Simulation summary

According to Stillinger-Weber (force field), ordered Cd0.2Hg0.4Zn0.4S [R3m] has a shear modulus (VRH average) of 31.49 GPa, an E_Hill of 83.62 GPa, an elastic stiffness coefficient c11 of 128.2 GPa, an elastic stiffness coefficient c12 of 59.37 GPa, an elastic stiffness coefficient c13 of 56.03 GPa and an elastic stiffness coefficient c33 of 129.3 GPa.

According to rev-vdW-DF2, InBrI2 [P-1] (at 4 gigapascals) has a calculated E_g^dir of 0.768 eV.

According to DFT (r2SCAN), Ru3FeCa2Si2P2 [Ima2] has a density of states within about 0.4 eV of the Fermi energy of 0.489 states/eV per atom and an energy relative to the C2 ordering of -3.973 meV per atom.

At the MACE-MPA-0 (machine-learned potential) level, CdCu2GeSe2Te2 [C2] shows a shear modulus (VRH average) of 17.15 GPa, an E_Hill of 45.73 GPa, a Poisson's ratio ν_H in the Hill approximation of 0.333, a longitudinal wave speed c_L in a polycrystal of 3.495 km/s, a speed of sound (shear waves, polycrystal) of 1.748 km/s and a Debye characteristic temperature from elastic data of 195.0 K.

According to DFT-PBEsol, Au4Ge [I-42m] (fixed Au4Si cell) has a density of states within about 0.2 eV of the Fermi energy of 0.128 states/eV per atom.

According to MACE-MPA-0 (machine-learned potential), TaLu2N3O [Immm] (remark: without LO-TO splitting) has a highest Γ-point phonon frequency of 839 cm-1.

At the MACE-MPA-0 (machine-learned potential) level, Sc6CSb [R-3] (remark: doubtful) shows an elastic stiffness coefficient c44 of 38.36 GPa, a Poisson's ratio ν_H in the Hill approximation of 0.275, a longitudinal wave speed c_L in a polycrystal of 5.393 km/s, a speed of sound (shear waves, polycrystal) of 3.004 km/s and a Debye characteristic temperature from elastic data of 358.5 K.

At the DFT-PBEsol level, CrW2V5 [I4/mmm] (at 12 gigapascals) shows a volume of 12.8 Å³/atom.